In2PAs (P3m1), (11-20) surface, 8.4 Å film by HSE06@PBE -> IP 5.58 eV
rhombohedral ScBi2FeO6 (#146), neutral oxygen monovacancy (site 1 of 2), simulation box of 30 atoms by GGA-PBEsol (remark: not the ground state; doubtful: the moment doesn't fit the electron count, so bands are partly filled on this k-mesh) -> total spin magnetic moment of the cell 13.38 μB, maximum spin magnetic moment on a single atom 3.586 μB
monoclinic WMo2S6 (#8), two-dimensional crystal, 1L nanosheet by HSE -> computed electronic band gap 2.21 eV
Ni, thin film exposing the (0001) face, approximately 10 Å thick by r²SCAN -> average DOS within approximately ±0.2 eV of the Fermi level 1.478 states/eV per atom, spin polarization near EF -80.49 %, maximum spin magnetic moment on a single atom 0.812 μB
monoclinic Ta2Nb2AsP3 (#8), neutral phosphorus monovacancy (site 3 of 3), vs. pure elements, 24 atoms/cell by r²SCAN -> E_form 4.62 eV
monoclinic W3MoSe4Te4 (#6), neutral molybdenum-on-tungsten antisite defect (next to 2 Se, 4 Te and 2 W), vs. pure elements, 24 atoms/cell by rev-vdW-DF2 -> E_form -0.47 eV
tetragonal HfSnO4 (#141), antimony on the hafnium site, substituted fraction x = 1/4 by GGA-PBE -> substitution energy E_sub 7.29 eV
HfZrSi2, thin film exposing the (010) face, approximately 11 Å thick, indexed in the ordered unit cell, with Nb on the outermost Zr sites by r²SCAN -> work function φ 4.32 eV
AgSc, (110) film, about 7 Å thick, with Zn for the outermost Sc by GGA-PBE -> work function φ 4.11 eV
PbSnO2 (P4/nmm), sheet, 2 layers by PBE0@PBE -> computed minimum direct band gap 3.835 eV
monoclinic Si2GeC (010) surface (#8), 8.6 Å thick film by GGA-PBEsol -> average DOS within approximately ±0.2 eV of the Fermi level 0.149 states/eV per atom
hexagonal MoRu (11-20) surface (#187), 8.2 Å thick film by r²SCAN -> average DOS within approximately ±0.2 eV of the Fermi level 0.917 states/eV per atom
monoclinic Zr2SSe3 (#8), two-dimensional crystal, 1L nanosheet by rev-vdW-DF2 -> IP 5.85 eV
monoclinic Hf3VN4 (#12) by r²SCAN -> average DOS within approximately ±0.4 eV of the Fermi level 0.437 states/eV per atom
tetragonal Sc4InN5 (#139) by GGA-PBE (remark: doubtful: the gap is so narrow that the bands may be inverted) -> directionally averaged hole effective mass (harmonic mean) 0.377 mₑ
trigonal InAlPAs (11-20) surface (#156), 10.3 Å thick film by GGA-PBE -> electron affinity (EA) 4.00 eV
trigonal Pt4O4Se3S (#156) by rVV10 -> enthalpy of formation -0.41 eV per atom
TaNbAsP (Imm2) by GGA-PBE -> average DOS within approximately ±0.2 eV of the Fermi level 0.160 states/eV per atom
trigonal MoGaSi (#153) by GGA-PBE -> bulk modulus K 177 GPa
hexagonal Y2O3 (#164), neutral oxygen monovacancy (4-fold site), simulation box of 30 atoms by GGA-PBE -> computed largest energy gap near the Fermi level 2.864 eV, computed energy gap between occupied and unoccupied states 1.050 eV [experimental value: undoped Y2O3 (Ia-3): band gap 5.6 eV (approximate)]
cubic TaNbCo4 (#216), hafnium on the tantalum site, substituted fraction x = 1/4 by GGA-PBEsol -> lattice parameter a 6.671 Å, ⟨d⟩ from the doped site to its 16 NNs 2.822 Å, relative change in volume per atom 0.820 %
tetragonal Ti3SiO8 (#115) by r²SCAN (remark: doubtful: it includes the strain energy of another functional's geometry) -> E_mix (ref. SiO2 and TiO2, both I-42d) 11.24 meV per atom
CrHf2CN2 (P3m1), (11-20) surface, 7.9 Å film by GGA-PBEsol -> average DOS within approximately ±0.2 eV of the Fermi level 0.333 states/eV per atom, spin polarization near EF -7.10 %, maximum spin magnetic moment on a single atom 1.520 μB
monoclinic SnGeSi6O16 (#5) by BLYP -> directionally averaged hole effective mass (harmonic mean) 3.428 mₑ